DFT results

We ran r2SCAN+rVV10 with independent particles and HSE06's gap on spinel MgLu2Se4 (gap: HSE06, wavelength: 589, thickness: 500) and found that its independent-particle electronic dielectric constant is 5.82.
When PaLaO4 [No. 141] is calculated with HSE, the theoretical Eg^dir is 4.58 eV.
We ran r²SCAN on TiAlKO4 [No. 82] and found that its formation enthalpy is -3.04 eV per atom.
We ran r²SCAN on Fe9Sr3O16 [No. 8] and found that its ρ_calc is 4.70 g/cm³ and its crystal binding energy relative to isolated atoms is 5.18 eV per atom.
When PtCs2As2 [No. 63] is calculated with r²SCAN, the ρ_calc is 6.15 g/cm³, the decomposition energy ΔEd (compound minus competing phases) is 223 meV atom⁻¹, the crystal binding energy relative to isolated atoms is 2.99 eV per atom and the N(EF) is 0.66 per eV per atom.
When CuKSe [No. 129] is calculated with HSE, the theoretical Eg^dir is 1.43 eV, the ρ_calc is 4.31 g/cm³ and the decomposition energy ΔEd (compound minus competing phases) is 70 meV atom⁻¹.
When VTiF6 [No. 149] (double counting: following, kelvin: 600) is calculated with PBEsol+DMFT at 600 K, paramagnetic, the DMFT spectral gap in the paramagnetic state is 4.5 eV, the DMFT long-time local moment along one axis in the paramagnetic state, maximum over sites is 3.0 μ_B and the largest DMFT instantaneous local moment m_inst along the spin quantisation axis is 3.01 μ_B.
When PrMnGeO5 [P-1] is calculated with r2SCAN+U, the mean atomic volume is 12.6 Å³/atom.
When YGdH4 [No. 123] is calculated with r²SCAN, the mean atomic volume is 12.0 Å³/atom.
When Ir2NpGe2 [No. 12] is calculated with r²SCAN, the formation enthalpy is -0.54 eV per atom.
We ran r²SCAN on Ni2CaSi2 [No. 139] and found that its theoretical energy gap is 0.00 eV.
When FeS (hexagonal) is measured, the ordered moment is 4 μB (for Fe, neutron diffraction). When FeS (iron monosulfide) [No. 136] is calculated with r²SCAN, the highest magnetic moment on any atom is 3.08 μ_B, the saturation magnetisation μ_0M_s is 0.00 T, the magnitude of the spin polarisation P at the Fermi energy is 0.0 % and the energy advantage of parallel spin alignment over the best alternative arrangement is -196 meV per magnetic atom.
We ran r²SCAN on FeSb3 (iron triantimonide) [No. 204] and found that its μ_0M (r2SCAN) is 0.00 T.
We ran r²SCAN on MnTh2Si5 [No. 38] and found that its formation enthalpy is -0.50 eV per atom.
We ran GGA-PBE on Fe7Mn4Ge4 [No. 215] and found that its highest magnetic moment on any atom is 2.70 μ_B, its saturation magnetisation μ_0M_s is 0.00 T and its magnitude of the spin polarisation P at the Fermi energy is 0.0 %.
We ran GGA-PBE on NaBH4 (sodium tetrahydridoborate) [No. 9] and found that its magnetic moment is 0.00 μB/atom.